Task: estimate the transition-state theory on HSE06-D3(BJ)//r²SCAN+rVV10 with a CCSD(T) cluster correction result for the etch step (*O)2Si(OH)2 + H2O(g) + H2O(g) → (*O)Si(OH)3 + *OH + H2O(g) (H2O breaking the Si-O back bond, with a second H2O as the proton's relay; once the site has reacted with 1 H2O) on α-cristobalite SiO2(101) with 4.9 NH2 per nm² (1.63 nm² cell) (remark: r2SCAN+rVV10 missed its lab check on barriers; a higher saddle may lie on the way; a lower path may exist; the surface is metastable, as it has a lower form).
Answer: log10 of the rate constant of crossing the barrier in s⁻¹ (from the adsorbed state, 25 °C) -8.8, log10 of the rate constant of crossing the barrier in s⁻¹ (from the adsorbed state, 250 °C) -0.6 and log10 of the rate constant of crossing the barrier in s⁻¹ (from the adsorbed state, 600 °C) 3.7